First-principles data

## Pt (Fm-3m), C trapped at a vacancy
r²SCAN results
remark: not checked against measurements; run without spin, though r2SCAN would give the crystal moments
log10 of the vacancy concentration per host atom required to trap 50% of the C at 100 °C: -2.9
log10 of the vacancy concentration per host atom required to trap 50% of the C at 400 °C: -1.9
log10 of the vacancy concentration per host atom required to trap 50% of the C at 800 °C: -1.5

## hexagonal tantalum nitride (P-6m2, no. 187), bound C–vacancy pair, with the vacancy on the N site,
PBEsol on rescaled r2SCAN geometries results
remark: not checked against measurements
log10 of the vacancy concentration per host atom required to trap 50% of the C at 100 °C: -123.0
log10 of the vacancy concentration per host atom required to trap 50% of the C at 400 °C: -67.9
log10 of the vacancy concentration per host atom required to trap 50% of the C at 800 °C: -42.3

## RuSi (Pm-3m), C trapped at a vacancy of Ru
RPBE on rescaled r2SCAN geometries results
remark: not checked against measurements
log10 of the vacancy concentration per host atom required to trap 50% of the C at 100 °C: -13.3
log10 of the vacancy concentration per host atom required to trap 50% of the C at 400 °C: -7.8
log10 of the vacancy concentration per host atom required to trap 50% of the C at 800 °C: -5.3

## orthorhombic dinickel silicide (Pnma, no. 62), bound C–vacancy pair, with the vacancy on the Si site,
r2SCAN+rVV10 on rescaled r2SCAN geometries results
remark: not checked against measurements
log10 of the vacancy concentration per host atom required to trap 50% of the C at 100 °C: -21.7
log10 of the vacancy concentration per host atom required to trap 50% of the C at 400 °C: -12.4
log10 of the vacancy concentration per host atom required to trap 50% of the C at 800 °C: -8.2

## cubic scandium trialuminide (Pm-3m, no. 221), bound C–vacancy pair, with the vacancy on the Al site,
PBEsol on rescaled r2SCAN geometries results
remark: not checked against measurements
log10 of the vacancy concentration per host atom required to trap 50% of the C at 100 °C: -1.7
log10 of the vacancy concentration per host atom required to trap 50% of the C at 400 °C: -1.3
log10 of the vacancy concentration per host atom required to trap 50% of the C at 800 °C: -1.1

## cubic nickel monoaluminide (Pm-3m, no. 221), bound C–vacancy pair, with the vacancy on the Al site,
PBEsol on rescaled r2SCAN geometries results
remark: not checked against measurements; the lone vacancy reconstructs, with one Ni atom moved from its own site to a site of Al
log10 of the vacancy concentration per host atom required to trap 50% of the C at 100 °C: -17.9
log10 of the vacancy concentration per host atom required to trap 50% of the C at 400 °C: -10.0
log10 of the vacancy concentration per host atom required to trap 50% of the C at 800 °C: -6.3

## tetragonal copper dialuminide (I4/mcm, no. 140), bound C–vacancy pair, with the vacancy on the Al site,
PBEsol on rescaled r2SCAN geometries results
remark: not checked against measurements
log10 of the vacancy concentration per host atom required to trap 50% of the C at 100 °C: -4.0
log10 of the vacancy concentration per host atom required to trap 50% of the C at 400 °C: -2.6
log10 of the vacancy concentration per host atom required to trap 50% of the C at 800 °C: -1.9

## RhAl (Pm-3m), C trapped at a vacancy of Al
r²SCAN results
remark: not checked against measurements
log10 of the vacancy concentration per host atom required to trap 50% of the C at 100 °C: -8.2
log10 of the vacancy concentration per host atom required to trap 50% of the C at 400 °C: -4.9
log10 of the vacancy concentration per host atom required to trap 50% of the C at 800 °C: -3.4